Computed values

Calculations on a (11-20)-cut slab of In-Ga-Bi compound InGa₄Bi (about 7 Å thick, with germanium in place of the outermost gallium) with PBEsol yield a D(E) averaged from about 0.2 eV below to about 0.2 eV above EF of 0.523 states/eV per atom.
Calculations on NiPd3Pt4Bi8 (P-3m1) with r2SCAN yield an enthalpy of formation of -0.2 eV per atom.
Calculations on the (110) surface of NaO2Cl (C2/c) (12.9 Å film) with TASK yield an E_vac − E_CBM of 1.1 eV.
With PBEsol, we obtain for a (010)-cut slab of ordered GaP₀.₅As₀.₅ (thickness ≈ 14 Å, indexed as {11-20} in the underlying hexagonal cell) an E_vac − E_CBM of 4.4 eV.